compound, method, remark, result
"AlAs/Al0.3125Ga0.6875As0.5625P0.4375 heterojunction, strained to GaAs (110)", HSE06 with spin–orbit coupling, -, conduction band lineup (Al0.3125Ga0.6875As0.5625P0.4375 measured from AlAs) 0.222 eV; valence band lineup (AlAs measured from Al0.3125Ga0.6875As0.5625P0.4375) -0.243 eV; calculated band gap of AlAs 1.969 eV; calculated band gap of Al0.3125Ga0.6875As0.5625P0.4375 1.947 eV
Y0.8Al0.2O1.5/Si3Ge interface, dielectric-dependent PBE0, a learned potential made the glass; this method failed its lab check, calculated insulator bandgap E_g 6.095 eV